Calculated properties

Compound & Symmetry & System & Method & Remark & Result \\
\hline
tungstenite (tungsten disulfide) & #194 & phosphorus interstitial & DD-RSH-CAM & a lower state may be missing; this method missed its lab check on levels & zero-phonon line for electron capture in charge state 0 1.42 eV; relaxation energy E$_{rel}$ (electron capture, initial charge 0) 0.08 eV; avg. phonon energy (e⁻ capture at q = 0) 37 meV; lower-bound Huang-Rhys factor for capture of an electron by the defect with charge 0 2.0; classical electron capture barrier ΔE$_b$ (initial charge 0) 5.99 eV; E$_{em}$ (radiative e⁻ capture, initial charge 0) 1.34 eV \\
interstitial H$_2$ in amorphous InGaZnO_x (In:Ga:Zn = 2:2:1) & - & - & DFT (r2SCAN) & a learned potential made the glass; not checked against measurements & scatter (one standard deviation) among sites beside voids of the barrier for the easiest single jump of H$_2$ to another position in charge state 0 0.27 eV; standard deviation σ over sites neighbouring voids of the smallest single-jump energy barrier for H$_2$ to form a metal–hydrogen bond and an OH group in the 0 charge state 0.30 eV \\
Gd-doped polar orthorhombic HfO$_2$ (Pca2₁) with Gd on 6.25% of cation sites and charge-compensating vacancies on 1.56% of O sites & - & stress-free, one quasi-random Hf30Gd2O63 cell, uniform polarization reversal with oxygen crossing the cation planes, through Pbcm & DFT (r2SCAN) & the same calculation in r2SCAN+rVV10 missed its lab check; real films switch at far lower fields & intrinsic switching field from the maximum slope of the energy path, forward 19.1 MV/cm; E$_c$,int from the path's maximum slope, backward direction 19.0 MV/cm \\
gas-phase ion-pair formation e⁻ + Hguan → CH3CHNC(N(CH3)2)NHCH(CH3)2⁺ + CH3⁻ + e⁻ & - & parent molecule: N,N'-diisopropyl-N'',N''-dimethylguanidine & B2GP-PLYP-D3(BJ)//ωB97X-D3(BJ) & not checked against measurements & thermochemical threshold at 0 K 7.77 eV \\
silicon & - & nitrogen on a lattice site, charge +1, Td symmetry & DFT (r2SCAN) & - & mean N–Si distance over 4 neighbors of the defect N atom in a 64-site cell with one k-point 2.044 Å; net integrated spin magnetization 0 Bohr magnetons \\
β-Si$_3$N$_4$(0001) with 6.0 NH$_2$/nm² and 6.0 NH/nm² & - & band of the N-H stretch of hydrogen-bonded NH bonded to two Si (one mode per cell) at the reacting site after the step N-HfCl3* + NH3 → N-HfCl2(NH2)* + HCl (earlier: HfCl4 binds at N-H and loses Cl as HCl), 1.5 nm² cell & r2SCAN+rVV10 & such values missed their lab check in r2SCAN+rVV10; the product may have lower forms; rough for a hydrogen-bonded group & 0→1 transition wavenumber (Morse oscillator estimate) 2872 1/cm \\
SiMe3(NMe2) adsorbed on α-cristobalite SiO2(101) with 4.9 Si-CH3 per nm² & - & coverage 0.61 per nm², intact & r2SCAN+rVV10 & - & energy cost of deforming the surface to its adsorbed geometry 0.02 eV; E$_{def}$(adsorbate) 0.01 eV; interaction energy of the strained adsorbate and surface in the distortion/interaction analysis -0.47 eV; nonlocal dispersion contribution to the adsorption energy -0.31 eV \\
vacuum-separated ZrO$_2$ (011) slab containing 8 cation layers and constructed from the monoclinic structure (space group P21/c) & - & bare & r2SCAN+rVV10 & not checked against measurements & mean interplanar spacing of cation planes 1 and 2 over both film surfaces, indexed from each surface inwards 1.286 Å; mean interplanar spacing of cation planes 2 and 3 over both film surfaces, indexed from each surface inwards 2.273 Å; mean interplanar spacing of cation planes 3 and 4 over both film surfaces, indexed from each surface inwards 1.496 Å; mean interplanar spacing of cation planes 4 and 5 over both film surfaces, indexed from each surface inwards 2.184 Å \\